First-principles data

At the r2SCAN+D3(BJ) level, the (0 0 1) Sr2CaAu surface (Pnma, #62) (10.7 Å film) shows a WF of 2.52 eV.
According to TM, the (1 1 0) SrCaPdGa surface (Amm2, #38) (10.7 Å film) has a WF of 3.08 eV.